With transition-state theory on rev-vdW-DF2//r2SCAN+rVV10 (no better than guessing on published processes), we obtain for the initial uptake of tetrakis(tert-butoxo)hafnium with no inhibitor on clean W(110) vs. a-Si3N4 bearing 4.3 NH2/nm² and 4.3 NH/nm² (precursor pressure of 10 Pa) (remark: this method missed its lab check on sticking probabilities; first steps on ideal surfaces, not a film's selectivity; one patch of a glass that a learned potential made; the slab has a lower form; this approach missed its lab check on selectivity; uptake on W(110) may be too high) an orders of magnitude by which uptake on W(110) is faster than on Si3N4 at 150 °C of 3.1, an orders of magnitude by which uptake on W(110) is faster than on Si3N4 at 250 °C of 4.6 and an orders of magnitude by which uptake on W(110) is faster than on Si3N4 at 350 °C of 5.6.